PET-OMAD-S (machine-learned potential) run on Ti2Sn (space group I4/mmm), shear strain of +1.2% between the [001] and [100] directions (remark: without LO-TO splitting) finished: maximum zone-center phonon frequency (no LO-TO splitting) = 267 cm^-1
PBEsol run on CaZnAsF (space group P4/nmm) finished: bulk modulus B = 65 GPa
PBEsol run on Zn5SeS3Te (space group Cm) finished: mean nearest-neighbour (NN) distance of selenium for a coordination number of 4 = 2.437 angstrom, mean nearest-neighbour (NN) distance of sulfur for a coordination number of 4 = 2.342 angstrom
r2SCAN run on YHfNb2Ge2 (space group P4mm) finished: intrinsic resistivity at 300 K = 39.8 micro-ohm cm